[rev-vdW-DF2] reaction TiI4* + SiH3* → TiI3* + SiH3I* on Si-terminated TiSi(210) (axes b < c < a) (remark: close to its periodic image, so may depend on the cell's size): Ti-I distance in the transition state (breaking bond) = 3.19 Å, I-Si distance in the transition state (forming bond) = 3.49 Å, magnitude of the transition state's imaginary frequency (rigid slab) = 37 cm-1, net Bader charge on the adsorbate in the transition state = -1.09 e, zero-point correction to the forward barrier = 0.01 eV
[rev-vdW-DF2] loss of one I atom from adsorbed TiI₃ to the surface, forming TiI₂* and I*, on Al-terminated Al₃Ti(110): Ti-I distance in the transition state (breaking bond) = 4.68 Å, magnitude of the transition state's imaginary frequency (rigid slab) = 17 cm-1, net Bader charge on the adsorbate in the transition state = -0.91 e, zero-point correction to the forward barrier = 0.00 eV
[rev-vdW-DF2] elementary reaction TiI₄* → TiI₃* + I* on the Si-terminated (111) surface of C54-phase TiSi₂ at a preadsorbed Ti coverage of 17.6 nm⁻², surface cell area 1.36 nm²: Ti-I distance in the transition state (breaking bond) = 3.94 Å, magnitude of the transition state's imaginary frequency (rigid slab) = 26 cm-1, zero-point correction to the forward barrier = -0.01 eV